Computed values

Q: What does ωB97M-V//ωB97X-D3(BJ) give for gaseous InMe2(OSiH3) (name: dimethyl(siloxo)indium)?
A: The In 5p character of the excess-electron orbital in the relaxed anion is 44 %, the In 5s character of the excess-electron orbital in the relaxed anion is 24 %, the C 2p character of the excess-electron orbital in the relaxed anion is 12 %, the H 1s character of the excess-electron orbital in the relaxed anion is 4 %, the fraction of the excess-electron orbital not spanned by the occupied free-atom shells at the anion equilibrium geometry is 8 % and the excess-electron orbital RMS radius (optimised anion) is 2.2 Å.

Q: What does ωB97M-V//ωB97X-D3(BJ) give for gaseous InMe(dmp) (name: (3-dimethylaminopropyl)(methyl)indium)?
A: The In 5p character of the excess-electron orbital in the relaxed anion is 39 %, the In 5s character of the excess-electron orbital in the relaxed anion is 30 %, the C 2p character of the excess-electron orbital in the relaxed anion is 19 %, the H 1s character of the excess-electron orbital in the relaxed anion is 4 %, the C 2s character of the excess-electron orbital in the relaxed anion is 4 % and the fraction of the excess-electron orbital not spanned by the occupied free-atom shells at the anion equilibrium geometry is 5 %.

Q: What does ωB97M-V//ωB97X-D3(BJ) give for gaseous In(tBu)3 (name: tris(tert-butyl)indium)?
A: The In 5p character of the excess-electron orbital in the relaxed anion is 61 %, the In 5s character of the excess-electron orbital in the relaxed anion is 15 %, the C 2p character of the excess-electron orbital in the relaxed anion is 12 %, the H 1s character of the excess-electron orbital in the relaxed anion is 5 %, the fraction of the excess-electron orbital not spanned by the occupied free-atom shells at the anion equilibrium geometry is 4 % and the excess-electron orbital RMS radius (optimised anion) is 2.3 Å.

Q: What does ωB97M-V//ωB97X-D3(BJ) give for gaseous InMeI2 (name: diiodo(methyl)indium)?
A: The In 5p character of the excess-electron orbital in the relaxed anion is 29 %, the In 5s character of the excess-electron orbital in the relaxed anion is 29 %, the I 5p character of the excess-electron orbital in the relaxed anion is 22 %, the C 2p character of the excess-electron orbital in the relaxed anion is 9 %, the fraction of the excess-electron orbital not spanned by the occupied free-atom shells at the anion equilibrium geometry is 7 % and the excess-electron orbital RMS radius (optimised anion) is 2.4 Å.

Q: What does ωB97M-V//ωB97X-D3(BJ) give for gaseous InH2 (name: indium dihydride)?
A: The In 5p character of the excess-electron orbital in the relaxed anion is 52 %, the In 5s character of the excess-electron orbital in the relaxed anion is 27 %, the H 1s character of the excess-electron orbital in the relaxed anion is 19 % and the excess-electron orbital RMS radius (optimised anion) is 2.1 Å.

Task: estimate the ωB97M-V//ωB97X-D3(BJ) result for gaseous In(SiMe3)Cl2 (name: dichloro(trimethylsilyl)indium).
Answer: In 5p character of the excess-electron orbital in the relaxed anion 40 %, In 5s character of the excess-electron orbital in the relaxed anion 22 %, Cl 3p character of the excess-electron orbital in the relaxed anion 12 %, Si 3p character of the excess-electron orbital in the relaxed anion 10 %, fraction of the excess-electron orbital not spanned by the occupied free-atom shells at the anion equilibrium geometry 7 % and excess-electron orbital RMS radius (optimised anion) 2.3 Å

Task: estimate the ωB97M-V//ωB97X-D3(BJ) result for gaseous InMe (name: methylindium) (remark: more diffuse functions might bind the anion more).
Answer: In 5p character of the excess-electron orbital in the relaxed anion 98 % and excess-electron orbital RMS radius (optimised anion) 3.0 Å

Task: estimate the ωB97M-V//ωB97X-D3(BJ) result for gaseous In(CF3) (name: (trifluoromethyl)indium).
Answer: In 5p character of the excess-electron orbital in the relaxed anion 96 % and excess-electron orbital RMS radius (optimised anion) 2.6 Å

Task: estimate the ωB97M-V//ωB97X-D3(BJ) result for gaseous In(vinyl)3 (name: trivinylindium).
Answer: In 5p character of the excess-electron orbital in the relaxed anion 53 %, C 2p character of the excess-electron orbital in the relaxed anion 18 %, In 5s character of the excess-electron orbital in the relaxed anion 18 %, fraction of the excess-electron orbital not spanned by the occupied free-atom shells at the anion equilibrium geometry 6 % and excess-electron orbital RMS radius (optimised anion) 2.3 Å

Task: estimate the ωB97M-V//ωB97X-D3(BJ) result for gaseous InMe2(NSi2H6) (name: (disilylamido)dimethylindium).
Answer: In 5p character of the excess-electron orbital in the relaxed anion 46 %, In 5s character of the excess-electron orbital in the relaxed anion 23 %, C 2p character of the excess-electron orbital in the relaxed anion 12 %, H 1s character of the excess-electron orbital in the relaxed anion 4 %, fraction of the excess-electron orbital not spanned by the occupied free-atom shells at the anion equilibrium geometry 6 % and excess-electron orbital RMS radius (optimised anion) 2.2 Å

Q: What does ωB97M-V//ωB97X-D3(BJ) give for gaseous InH(NMe2) (name: (dimethylamido)hydridoindium)?
A: The In 5p character of the excess-electron orbital in the relaxed anion is 44 %, the In 5s character of the excess-electron orbital in the relaxed anion is 31 %, the H 1s character of the excess-electron orbital in the relaxed anion is 17 % and the excess-electron orbital RMS radius (optimised anion) is 2.1 Å.

Task: estimate the ωB97M-V//ωB97X-D3(BJ) result for gaseous InCl(PH3) (name: chloro(phosphine)indium).
Answer: In 5p character of the excess-electron orbital in the relaxed anion 91 % and excess-electron orbital RMS radius (optimised anion) 2.7 Å

Task: estimate the ωB97M-V//ωB97X-D3(BJ) result for gaseous In(OMe) (name: methoxoindium) (remark: more diffuse functions might bind the anion more).
Answer: In 5p character of the excess-electron orbital in the relaxed anion 97 % and excess-electron orbital RMS radius (optimised anion) 3.0 Å

Q: What does ωB97M-V//ωB97X-D3(BJ) give for gaseous InMe2(NH2) (name: amidodimethylindium)?
A: The In 5p character of the excess-electron orbital in the relaxed anion is 42 %, the In 5s character of the excess-electron orbital in the relaxed anion is 21 %, the N 2p character of the excess-electron orbital in the relaxed anion is 9 %, the C 2p character of the excess-electron orbital in the relaxed anion is 8 %, the H 1s character of the excess-electron orbital in the relaxed anion is 5 % and the fraction of the excess-electron orbital not spanned by the occupied free-atom shells at the anion equilibrium geometry is 13 %.

Q: What does ωB97M-V//ωB97X-D3(BJ) give for gaseous InH2(OH) (name: dihydrido(hydroxo)indium)?
A: The In 5p character of the excess-electron orbital in the relaxed anion is 57 %, the In 5s character of the excess-electron orbital in the relaxed anion is 19 %, the H 1s character of the excess-electron orbital in the relaxed anion is 11 %, the O 2p character of the excess-electron orbital in the relaxed anion is 7 %, the fraction of the excess-electron orbital not spanned by the occupied free-atom shells at the anion equilibrium geometry is 6 % and the excess-electron orbital RMS radius (optimised anion) is 2.1 Å.